At the transition-state theory on ωB97M-V//PBE0-D3(BJ) level, the gas-phase reaction TeHEt → TeH2 + C2H4 (remark: not checked against measurements; spin-contaminated) shows a log10 k_uni (s⁻¹) in the high-pressure limit at 200 °C of -9.5, a log10 k_uni (s⁻¹) in the high-pressure limit at 300 °C of -5.3 and a log10 k_uni (s⁻¹) in the high-pressure limit at 400 °C of -2.3.

According to transition-state theory on ωB97M-V//PBE0-D3(BJ), the gas-phase reaction Hf(NEt2)(OMe)3 → HfH(OMe)3 + EtN=CHMe (remark: not checked against measurements; the saddle lies below the separated products) has a log10 k_uni (s⁻¹) in the high-pressure limit at 200 °C of -5.7, a log10 k_uni (s⁻¹) in the high-pressure limit at 300 °C of -2.4 and a log10 k_uni (s⁻¹) in the high-pressure limit at 400 °C of -0.1.

According to transition-state theory on PBE0-D3(BJ), the gas-phase reaction Hf(NHtBu)4 → Hf(NH2)(NHtBu)3 + Me2C=CH2 (remark: not checked against measurements) has a log10 k_uni (s⁻¹) in the high-pressure limit at 200 °C of -17.9, a log10 k_uni (s⁻¹) in the high-pressure limit at 300 °C of -12.4 and a log10 k_uni (s⁻¹) in the high-pressure limit at 400 °C of -8.5.

At the transition-state theory on ωB97M(2)//PBE0-D3(BJ) level, the gas-phase reaction SbH2(NiPr2) → SbH + HNiPr2 (remark: not checked against measurements; the products need a change of spin) shows a log10 k_uni (s⁻¹) in the high-pressure limit at 200 °C of -5.0, a log10 k_uni (s⁻¹) in the high-pressure limit at 300 °C of -1.8 and a log10 k_uni (s⁻¹) in the high-pressure limit at 400 °C of 0.5.

At the transition-state theory on ωB97M(2)//PBE0-D3(BJ) level, the gas-phase reaction SiH2I2 → SiI2 + H2 (remark: not checked against measurements) shows a log10 k_uni (s⁻¹) in the high-pressure limit at 200 °C of -16.6, a log10 k_uni (s⁻¹) in the high-pressure limit at 300 °C of -11.3 and a log10 k_uni (s⁻¹) in the high-pressure limit at 400 °C of -7.6.

According to transition-state theory on CCSD(T)//PBE0-D3(BJ), the gas-phase reaction InMe2Et → InHMe2 + C2H4 (remark: not checked against measurements) has a log10 k_uni (s⁻¹) in the high-pressure limit at 200 °C of -5.3, a log10 k_uni (s⁻¹) in the high-pressure limit at 300 °C of -2.3 and a log10 k_uni (s⁻¹) in the high-pressure limit at 400 °C of -0.1.

At the transition-state theory on CCSD(T)//PBE0-D3(BJ) level, the gas-phase reaction TaEtCl4 → TaHCl4 + C2H4 (remark: not checked against measurements; the saddle lies below the separated products) shows a log10 k_uni (s⁻¹) in the high-pressure limit at 200 °C of 0.9, a log10 k_uni (s⁻¹) in the high-pressure limit at 300 °C of 3.0 and a log10 k_uni (s⁻¹) in the high-pressure limit at 400 °C of 4.5.

According to transition-state theory on ωB97M(2)//PBE0-D3(BJ), the gas-phase reaction SiH2(NEt2)2 → Si(NEt2)2 + H2 (remark: not checked against measurements) has a log10 k_uni (s⁻¹) in the high-pressure limit at 200 °C of -20.7, a log10 k_uni (s⁻¹) in the high-pressure limit at 300 °C of -14.8 and a log10 k_uni (s⁻¹) in the high-pressure limit at 400 °C of -10.6.

At the transition-state theory on r²SCAN-D4//PBE0-D3(BJ) level, the gas-phase reaction TaF4(NEt2) → TaHF4 + EtN=CHMe (remark: not checked against measurements; the saddle lies below the separated products) shows a log10 k_uni (s⁻¹) in the high-pressure limit at 200 °C of -5.3, a log10 k_uni (s⁻¹) in the high-pressure limit at 300 °C of -2.0 and a log10 k_uni (s⁻¹) in the high-pressure limit at 400 °C of 0.3.

According to transition-state theory on ωB97M-V//PBE0-D3(BJ), the gas-phase reaction SiH3(vinyl) → SiH4 + C2H2 (remark: not checked against measurements) has a log10 k_uni (s⁻¹) in the high-pressure limit at 200 °C of -29.0, a log10 k_uni (s⁻¹) in the high-pressure limit at 300 °C of -21.5 and a log10 k_uni (s⁻¹) in the high-pressure limit at 400 °C of -16.2.

At the transition-state theory on ωB97M(2)//PBE0-D3(BJ) level, the gas-phase reaction GeH3(OtBu) → GeH3(OH) + Me2C=CH2 (remark: not checked against measurements) shows a log10 k_uni (s⁻¹) in the high-pressure limit at 200 °C of -13.0, a log10 k_uni (s⁻¹) in the high-pressure limit at 300 °C of -8.3 and a log10 k_uni (s⁻¹) in the high-pressure limit at 400 °C of -5.0.

According to transition-state theory on r²SCAN-D4//PBE0-D3(BJ), the gas-phase reaction Ti(tBu)4 → TiH(tBu)3 + Me2C=CH2 (remark: not checked against measurements) has a log10 k_uni (s⁻¹) in the high-pressure limit at 200 °C of -4.6, a log10 k_uni (s⁻¹) in the high-pressure limit at 300 °C of -1.5 and a log10 k_uni (s⁻¹) in the high-pressure limit at 400 °C of 0.7.

At the transition-state theory on CCSD(T)//PBE0-D3(BJ) level, the gas-phase reaction SeH(iPr) → SeH2 + propene (remark: not checked against measurements) shows a log10 k_uni (s⁻¹) in the high-pressure limit at 200 °C of -13.0, a log10 k_uni (s⁻¹) in the high-pressure limit at 300 °C of -8.3 and a log10 k_uni (s⁻¹) in the high-pressure limit at 400 °C of -5.0.

According to transition-state theory on PBE0-D3(BJ), the gas-phase reaction BiH2(OH) → BiH + H2O (remark: not checked against measurements; the products need a change of spin) has a log10 k_uni (s⁻¹) in the high-pressure limit at 200 °C of -3.5, a log10 k_uni (s⁻¹) in the high-pressure limit at 300 °C of -0.5 and a log10 k_uni (s⁻¹) in the high-pressure limit at 400 °C of 1.6.

According to transition-state theory on r²SCAN-D4//ωB97M-V, the gas-phase reaction NbEt5 → NbHEt4 + C2H4 (remark: not checked against measurements) has a log10 k_uni (s⁻¹) in the high-pressure limit at 200 °C of 0.2, a log10 k_uni (s⁻¹) in the high-pressure limit at 300 °C of 2.4 and a log10 k_uni (s⁻¹) in the high-pressure limit at 400 °C of 3.9.

At the transition-state theory on ωB97M(2)//PBE0-D3(BJ) level, the gas-phase reaction ZnEtCl → ZnHCl + C2H4 (remark: not checked against measurements) shows a log10 k_uni (s⁻¹) in the high-pressure limit at 200 °C of -11.7, a log10 k_uni (s⁻¹) in the high-pressure limit at 300 °C of -7.4 and a log10 k_uni (s⁻¹) in the high-pressure limit at 400 °C of -4.3.

According to transition-state theory on PBE0-D3(BJ), the gas-phase reaction Cd(OtBu)2 → Cd(OH)(OtBu) + Me2C=CH2 (remark: not checked against measurements) has a log10 k_uni (s⁻¹) in the high-pressure limit at 200 °C of -12.2, a log10 k_uni (s⁻¹) in the high-pressure limit at 300 °C of -7.5 and a log10 k_uni (s⁻¹) in the high-pressure limit at 400 °C of -4.2.

At the transition-state theory on PBE0-D3(BJ) level, the gas-phase reaction GeCl3(OtBu) → GeCl3(OH) + Me2C=CH2 (remark: not checked against measurements) shows a log10 k_uni (s⁻¹) in the high-pressure limit at 200 °C of -7.1, a log10 k_uni (s⁻¹) in the high-pressure limit at 300 °C of -3.4 and a log10 k_uni (s⁻¹) in the high-pressure limit at 400 °C of -0.8.

At the transition-state theory on ωB97M-V//PBE0-D3(BJ) level, the gas-phase reaction InMe2(NEtMe) → InMe2(NHMe) + C2H4 (remark: not checked against measurements) shows a log10 k_uni (s⁻¹) in the high-pressure limit at 200 °C of -16.0, a log10 k_uni (s⁻¹) in the high-pressure limit at 300 °C of -10.9 and a log10 k_uni (s⁻¹) in the high-pressure limit at 400 °C of -7.2.

At the transition-state theory on ωB97M-V//PBE0-D3(BJ) level, the gas-phase reaction SrEt2 → SrHEt + C2H4 (remark: not checked against measurements; the saddle lies below the separated products) shows a log10 k_uni (s⁻¹) in the high-pressure limit at 200 °C of 4.2, a log10 k_uni (s⁻¹) in the high-pressure limit at 300 °C of 5.8 and a log10 k_uni (s⁻¹) in the high-pressure limit at 400 °C of 6.9.

At the transition-state theory on PBE0-D3(BJ) level, the gas-phase reaction BiH2(vinyl) → BiH + C2H4 (remark: not checked against measurements; the products need a change of spin) shows a log10 k_uni (s⁻¹) in the high-pressure limit at 200 °C of 1.0, a log10 k_uni (s⁻¹) in the high-pressure limit at 300 °C of 3.1 and a log10 k_uni (s⁻¹) in the high-pressure limit at 400 °C of 4.7.

According to transition-state theory on r²SCAN-D4//PBE0-D3(BJ), the gas-phase reaction GaMe2(O2CH) → GaHMe2 + CO2 (remark: not checked against measurements) has a log10 k_uni (s⁻¹) in the high-pressure limit at 200 °C of -1.3, a log10 k_uni (s⁻¹) in the high-pressure limit at 300 °C of 1.3 and a log10 k_uni (s⁻¹) in the high-pressure limit at 400 °C of 3.2.

At the transition-state theory on ωB97M-V//PBE0-D3(BJ) level, the gas-phase reaction GeH4 → GeH2 + H2 (remark: not checked against measurements) shows a log10 k_uni (s⁻¹) in the high-pressure limit at 200 °C of -8.8, a log10 k_uni (s⁻¹) in the high-pressure limit at 300 °C of -4.7 and a log10 k_uni (s⁻¹) in the high-pressure limit at 400 °C of -1.9.

According to transition-state theory on CCSD(T)//PBE0-D3(BJ), the gas-phase reaction As(OiPr)3 → AsH(OiPr)2 + Me2CO (remark: not checked against measurements) has a log10 k_uni (s⁻¹) in the high-pressure limit at 200 °C of -10.4, a log10 k_uni (s⁻¹) in the high-pressure limit at 300 °C of -6.3 and a log10 k_uni (s⁻¹) in the high-pressure limit at 400 °C of -3.3.